{"compound": "monoclinic Ta2Te3", "space_group": "#12", "method": "optB86b-vdW", "calculated bandgap [eV]": 0.0}
{"compound": "orthorhombic CaMg3O4", "space_group": "#65", "method": "HSE06", "calculated bandgap [eV]": 5.8}
{"compound": "triclinic GaLi4S8SbZn2", "space_group": "#1", "method": "HSE06", "calculated bandgap [eV]": 2.5}
{"compound": "rhombohedral Hf6NiTe8", "space_group": "#148", "method": "HSE06", "calculated bandgap [eV]": 0.0}
{"compound": "trigonal HgO6Sb2", "space_group": "#162", "method": "an optimally tuned hybrid with spin-orbit coupling", "calculated bandgap [eV]": 2.6}
{"compound": "orthorhombic InTe2Th3", "space_group": "#63", "method": "HSE06", "calculated bandgap [eV]": 0.0}
{"compound": "tetragonal Bi2O4Zn", "space_group": "#130", "method": "HSE06", "calculated bandgap [eV]": 3.5}
{"compound": "orthorhombic LaP2S2Tm", "space_group": "#62", "method": "r2SCAN+rVV10", "remark": "4f levels left out", "calculated bandgap [eV]": 0.5}